DFT results

Calculations on VPd7 in Fm-3m with DFT-PBEsol yield a K0 of 200 GPa.